Simulation summary

At the r²SCAN+rVV10 level, CrPSe2S2 in C2/m, monoclinic shows an effective hole mass for density of states calculations of 3.3 m_e, a NV (300 K) of 1.5e+20 cm^-3 and a separation of the two highest valence bands in the VBM spin channel of 0.06 eV.
At the r²SCAN+rVV10 level, SnGeS3 in P21/c, monoclinic shows an effective hole mass for density of states calculations of 0.87 m_e, a NV (300 K) of 2e+19 cm^-3 and an energy spacing of the two uppermost valence bands of 0.19 eV.
At the r²SCAN+rVV10 level, Te2O3F2 in P-1 shows an effective hole mass for density of states calculations of 3.1 m_e, a NV (300 K) of 1.4e+20 cm^-3 and an energy spacing of the two uppermost valence bands of 0.16 eV.
At the r²SCAN+U+rVV10 level, CrLiBr4 in P2/m, monoclinic shows an effective hole mass for density of states calculations of 3.8 m_e, a NV (300 K) of 1.9e+20 cm^-3 and a separation of the two highest valence bands in the VBM spin channel of 0.08 eV.